Simulation summary

Compound & Symmetry & System & Functional & Remark & Result \\
\hline
trigonal Ba$_2$Ni$_3$ & P$\bar{3}$m1 & - & r²SCAN+rVV10 & - & formation energy per atom 0.00 eV per atom \\
Ti2O(PO4)2 & P-1 & (010) surface, ending in half a plane of O over P & DFT (r2SCAN) & - & O surface-atom displacement along the outward normal, referenced to the slab center 0.01 angstrom \\
Y6Ge3SeS2 & C2/m & neutral Ge vacancy, site 4i at 0.33 0 0.67, Ge-rich & DFT (r2SCAN) & - & formation energy before relaxation 2.23 eV \\
3R-copper aluminum oxide & - & oxygen monovacancy & hybrid DFT (HSE06) & further charges may be stable & (+2/+1) level relative to the valence band maximum 0.29 eV; (+2/+1) level's depth below the conduction band minimum 3.20 eV; (+1/0) level relative to the valence band maximum 0.98 eV; (+1/0) level's depth below the conduction band minimum 2.50 eV \\
h-BN & P63/mmc & Be on B's site next to a vacancy of N & PBE0 & - & (+2/0) level relative to the valence band maximum 0.45 eV; (0/−1) level relative to the valence band maximum 4.81 eV; (−1/−2) level relative to the valence band maximum 5.91 eV \\
Ag3P11 & Cm & S on P's site, site 2a at 0.81 0 0.04, in the growth that favours it most & r²SCAN with HSE06 band edges & - & formation energy with the Fermi level at midgap 0.91 eV \\
RuSbAs & Pmn21 & (100) surface, ending in half a plane of RuSbAs over RuSbAs & DFT (r2SCAN) & - & γ$_{surf}$ 1.34 J/m^2 \\
Cr4GeTe8 & F-43m & (110) surface, ending in CrTe2 over Cr2GeTe4 & r²SCAN+rVV10 & - & work function Φ 5.12 eV \\